Within DD-RSH-CAM, ordered Cd$_{0.875}$Zn$_{0.125}$S in P3m1 (on the lattice of Cd7ZnSe8) is found to have a calculated band gap of 2.33 eV. Within GAM, Mg6Se2TeS3 in P1 is found to have a calculated band gap of 2.57 eV. In the lab, unstrained GaN (2H, P63mc) shows a band gap of 3.44 eV (direct). wurtzite GaN in P63mc (+2.4% uniaxial strain along [1-100]) was studied in PBEsol+D3, where its calculated band gap equals 1.81 eV. In experiments on MnPd (P4/mmm), the band gap is 0 eV (metallic, no gap). B2 MnPd in Pm-3m was studied in PBEsol+DMFT (remark: not the ground state), where its calculated band gap equals 0.00 eV. Experimentally, CdS (zincblende, F-43m) at ambient pressure has a band gap of 2.4 eV (300 K, direct). Within PBE0, CdS in P6$_3$mc (at 1.5 GPa) is found to have a calculated band gap of 2.89 eV. NOClF$_4$ in I4cm (at 1.5 GPa) was studied in vdW-DF2, where its calculated band gap equals 2.01 eV. Within DFT-PBEsol, BaCu$_2$SiSe$_2$Te$_2$ in C2 is found to have a calculated band gap of 0.83 eV. Within DD-RSH-CAM, AgZnAsSe4 in I-4 is found to have a calculated band gap of 1.85 eV. GeSi$_5$ in I-4m2 (-2% uniaxial strain along [110]) was studied in DFT-HSE06, where its calculated band gap equals 0.85 eV. CsRbHgO$_2$ in I4mm was studied in DFT-HSE06, where its calculated band gap equals 3.51 eV. Within DD-RSH-CAM, Ca$_2$CdBr$_6$ in C2/m is found to have a calculated band gap of 5.88 eV. In the lab, BaTiO3 (P4mm) shows a band gap of 3.1 eV (undoped, approximate). Within DFT-HSE06, rhombohedral BaTiO3 in R3m is found to have a calculated band gap of 3.80 eV. Within HISS, Sc$_3$Co$_2$Zn in P4/mmm is found to have a calculated band gap of 0.00 eV. Within DFT-r2SCAN, ordered MnS$_{0.75}$Se$_{0.25}$ in Cm (remark: not the ground state) is found to have a calculated band gap of 0.72 eV. Within DFT-PBEsol, CaAuO$_2$ in C2/m is found to have a calculated band gap of 1.28 eV. ordered In$_{0.6}$Al$_{0.4}$As in Imm2 was studied in DFT (LDA), where its calculated band gap equals 0.26 eV.